Simulation summary

formula & symmetry & method & remark & formation energy [eV atom⁻¹] \\
\hline
ordered NiSi₀.₂₅Ge₀.₇₅ & Pm & DFT-PBEsol & - & -0.42 \\
Mn2OTe & R-3m & DFT-PBE & doubtful: it includes the strain energy of another functional's geometry & -0.40 \\
MgS₃ & Pmm2 & PET-OMat-S (machine-learned potential) & - & -0.40 \\
RbMnSe₂O₆ & P6₃mc & PBE+U & - & -1.62 \\
LuGe₂TaO₆ & P4/mmm & DFT-PBEsol & - & -1.90 \\
HfTi3CN & Amm2 & DFT-PBE & - & -0.98 \\
TaPtSi & F-43m & DFT-PBEsol & - & -0.34 \\
SrPbTi₂O₆ & Fm-3m & DFT-PBE & - & -2.69 \\